Simulation summary

[r2SCAN] lithium vanadium oxide Li₂V₆O₁₃ (C2/m, monoclinic): magnetic moment = 0.29 μ_B/atom
[HSE06] Na2HgSe2 (I4/mmm): calculated direct gap E_g^dir = 2.33 eV